First-principles data

| Formula | System | Method | Remark | Quadrupole coupling C_Q of ²H [MHz] | Field-gradient asymmetry η |
|---|---|---|---|---|---|
| amorphous InGaZnO4 generated with a cooling rate of 270 K/ps | H atom (neighbours Ga at 1.72 Å (which has 4 O), In at 1.93 Å (5 O); nearest O at 2.41 and 2.50 Å) at an O vacancy holding two H (charge +2; as one H on metal and a hydroxyl; the missing O was bonded to 2 In and 2 Ga; nearest metals Ga at 1.8 Å, In at 2.0 Å, Ga at 2.4 Å, In at 2.6 Å and In at 3.7 Å) | HSE06 on r2SCAN geometries | such values missed their lab check, which had only other elements; a learned potential made the glass | 0.079 | 0.04 |